DFT results

diamond (C), aluminum–hydrogen complex (Al_C–Hᵢ), most favourable atomic arrangement for each defect charge / DD-r²SCAN / relaxation volume (charge 0): 12.2 Å³ / slope of the formation energy with tensile biaxial strain in the (001) plane (charge 0, minimum over orientations): -665 meV/% / slope of the formation energy with tensile biaxial strain in the (001) plane (charge 0, maximum over orientations): -587 meV/% / slope of the formation energy with tensile strain under uniaxial stress along [110] (charge 0, minimum over orientations): -373 meV/% / slope of the formation energy with tensile strain under uniaxial stress along [110] (charge 0, maximum over orientations): -207 meV/%